DFT results

Q: What does rev-vdW-DF2 give for an isolated Rh adatom on clean β-Mo2N(001)?
A: The distance to the nearest Mo atom (at its lowest site) is 2.62 Å, the height above the clean surface's outermost atom (at its lowest site) is 1.39 Å, the Bader charge (at its lowest site) is -0.56 e and the magnitude of its Hirshfeld spin moment (at its lowest site) is 0.00 μB.